GGA-PBE gives the (110) facet of GaInSe$_2$ in P4/mmm (film thickness 5.8 Å) a mean distance to the nearest neighbour of 2.763 Å, a distance between the film's outermost nuclei of 3.157 Å and a shortest distance between two atoms of 2.712 Å.
GGA-PBEsol predicts that the (11$\bar{2}$0) facet of AlInN$_2$ in P3m1 (film thickness 9.9 Å) has a mean distance to the nearest neighbour of 1.921 Å, a distance between the film's outermost nuclei of 8.674 Å and a shortest distance between two atoms of 1.811 Å.
rev-vdW-DF2 predicts that a two-dimensional crystal of lead dibromide (PbBr$_2$) in Cmce (3 layers thick) has a mean distance to the nearest neighbour of 3.053 Å, a height between the outermost atoms of 16.58 Å and a mean spacing of the layers of 6.580 Å.
GGA-PBEsol gives the (001) surface of β-Ga2O3 in C2/m (11.3 Å film) a mean distance to the nearest neighbour of 1.850 Å, a distance between the film's outermost nuclei of 10.39 Å and a shortest distance between two atoms of 1.795 Å.
GGA-PBEsol predicts that the (0001) facet of A-type gadolinium(III) oxide (film thickness 17.5 Å) has a mean distance to the nearest neighbour of 2.298 Å, a distance between the film's outermost nuclei of 15.84 Å and a shortest distance between two atoms of 2.227 Å.
GGA-PBEsol gives a sheet of MoSeTe a mean distance to the nearest neighbour of 2.575 Å, a height between the outermost atoms of 3.728 Å, a lattice constant a of 3.381 Å, a lattice constant b of 17.51 Å and a mean distance from Se to its 3 nearest neighbours of 2.523 Å.
GGA-PBEsol predicts that the (11-20) surface of ScZnAlO4 in R3m (4.8 Å film) has a mean distance to the nearest neighbour of 1.867 Å, a distance between the film's outermost nuclei of 3.415 Å and a shortest distance between two atoms of 1.773 Å.
PBE+D3(BJ) predicts that a sheet of TaMoSe4 in C2/m (2 layers) has a mean distance to the nearest neighbour of 2.556 Å, a height between the outermost atoms of 9.680 Å and a mean spacing of the layers of 6.317 Å.
GGA-PBE gives the (110) surface of VFeSb in F-43m (4.1 Å film) (remark: doubtful) a mean distance to the nearest neighbour of 2.235 Å, a distance between the film's outermost nuclei of 2.703 Å and a shortest distance between two atoms of 2.058 Å.
GGA-PBEsol predicts that the (001) facet of MnMg$_2$B$_6$ in C2/m (film thickness 18.4 Å) has a mean distance to the nearest neighbour of 1.915 Å, a distance between the film's outermost nuclei of 16.62 Å and a shortest distance between two atoms of 1.618 Å.
GGA-PBE gives the (0001) facet of Nb$_3$Te$_4$ in P6$_3$/m (film thickness 9.1 Å) a mean distance to the nearest neighbour of 2.741 Å, a distance between the film's outermost nuclei of 8.025 Å and a shortest distance between two atoms of 2.620 Å.
GGA-PBE gives the (100) facet of NiCoFe$_2$ in I4/mmm (film thickness 3.6 Å) a mean distance to the nearest neighbour of 2.423 Å, a distance between the film's outermost nuclei of 2.034 Å and a shortest distance between two atoms of 2.418 Å.
GGA-PBE gives the (110) facet of NiCuFe$_2$ in P4/mmm (film thickness 3.6 Å) a mean distance to the nearest neighbour of 2.420 Å, a distance between the film's outermost nuclei of 1.718 Å and a shortest distance between two atoms of 2.400 Å.
GGA-PBEsol predicts that the (11$\bar{2}$0) facet of NiCoSi$_4$ in R$\bar{3}$m (film thickness 7.5 Å) has a mean distance to the nearest neighbour of 2.298 Å, a distance between the film's outermost nuclei of 5.756 Å and a shortest distance between two atoms of 2.270 Å.
GGA-PBE predicts that the (11$\bar{2}$0) facet of hexagonal delafossite CuScO$_2$ (film thickness 8.1 Å) has a mean distance to the nearest neighbour of 1.891 Å, a distance between the film's outermost nuclei of 6.368 Å and a shortest distance between two atoms of 1.827 Å.
rev-vdW-DF2 predicts that a two-dimensional crystal of SnGeSSe in Pmc2$_1$ (2 layers thick) has a mean distance to the nearest neighbour of 2.562 Å, a height between the outermost atoms of 8.296 Å and a mean spacing of the layers of 5.460 Å.
GGA-PBEsol gives a two-dimensional crystal of Ga$_6$Se$_3$Te$_2$S a mean distance to the nearest neighbour of 2.442 Å, a height between the outermost atoms of 4.966 Å, a lattice constant a of 6.606 Å and a mean distance from Ga to its 4 nearest neighbours of 2.487 Å.
GGA-PBEsol gives the (001) surface of rock-salt TaC in Fm-3m (8.9 Å film) a mean distance to the nearest neighbour of 2.126 Å, a distance between the film's outermost nuclei of 6.772 Å and a shortest distance between two atoms of 2.041 Å.
GGA-PBEsol gives the (010) surface of CoTe2 in Pnnm (18.6 Å film) a mean distance to the nearest neighbour of 2.492 Å, a distance between the film's outermost nuclei of 17.38 Å and a shortest distance between two atoms of 2.391 Å.
GGA-PBE gives the (110) surface of MnFeNi2 in P4mm (3.5 Å film) a mean distance to the nearest neighbour of 2.424 Å, a distance between the film's outermost nuclei of 2.094 Å and a shortest distance between two atoms of 2.388 Å.
GGA-PBEsol gives the (11$\bar{2}$0) facet of strontium disilicide (SrSi$_2$) in P$\bar{3}$m1 (film thickness 7.9 Å) a mean distance to the nearest neighbour of 2.689 Å, a distance between the film's outermost nuclei of 6.404 Å and a shortest distance between two atoms of 2.347 Å.
GGA-PBEsol predicts that the (100) facet of PtZrGe$_2$ in Pmn2$_1$ (film thickness 8.1 Å) has a mean distance to the nearest neighbour of 2.591 Å, a distance between the film's outermost nuclei of 6.452 Å and a shortest distance between two atoms of 2.479 Å.
GGA-PBE predicts that the (0001) facet of ilmenite-type magnesium metastannate (film thickness 14.3 Å) has a mean distance to the nearest neighbour of 2.029 Å, a distance between the film's outermost nuclei of 12.42 Å and a shortest distance between two atoms of 1.913 Å.
GGA-PBEsol gives the (100) facet of rutile stannic oxide (film thickness 11.9 Å) a mean distance to the nearest neighbour of 2.039 Å, a distance between the film's outermost nuclei of 11.66 Å and a shortest distance between two atoms of 2.005 Å.
PBE+D3(BJ) gives a two-dimensional crystal of WTeS in C2/m (1 monolayer) a mean distance to the nearest neighbour of 2.505 Å, a height between the outermost atoms of 3.903 Å, a lattice constant a of 3.323 Å and a lattice constant b of 5.678 Å.
rev-vdW-DF2 gives a two-dimensional crystal of Fe$_2$PBr in P4mm (4 layers thick) a mean distance to the nearest neighbour of 2.345 Å, a height between the outermost atoms of 20.79 Å and a mean spacing of the layers of 5.816 Å.
GGA-PBE predicts that the (100) facet of D023 zirconium trialuminide (film thickness 8.0 Å) has a mean distance to the nearest neighbour of 2.836 Å, a distance between the film's outermost nuclei of 6.330 Å and a shortest distance between two atoms of 2.798 Å.
GGA-PBEsol predicts that the (11$\bar{2}$0) facet of MgCdS$_2$ in P3m1 (film thickness 6.1 Å) has a mean distance to the nearest neighbour of 2.418 Å, a distance between the film's outermost nuclei of 4.426 Å and a shortest distance between two atoms of 2.374 Å.
LDA predicts that the (110) facet of thortveitite-type scandium disilicate (film thickness 15.1 Å) has a mean distance to the nearest neighbour of 1.702 Å, a distance between the film's outermost nuclei of 14.22 Å and a shortest distance between two atoms of 1.609 Å.
GGA-PBEsol gives the (11-20) surface of CuPt-ordered GaAlAs2 in R3m (8.0 Å film) a mean distance to the nearest neighbour of 2.445 Å, a distance between the film's outermost nuclei of 6.558 Å and a shortest distance between two atoms of 2.431 Å.
GGA-PBE gives the (10$\bar{1}$0) facet of wurtzite zinc(II) sulfide in P6$_3$mc (film thickness 10.0 Å) a mean distance to the nearest neighbour of 2.296 Å, a distance between the film's outermost nuclei of 8.107 Å and a shortest distance between two atoms of 2.225 Å.
LDA gives the (100) facet of Si$_2$CGe in Pmn2$_1$ (film thickness 8.4 Å) a mean distance to the nearest neighbour of 1.982 Å, a distance between the film's outermost nuclei of 8.054 Å and a shortest distance between two atoms of 1.792 Å.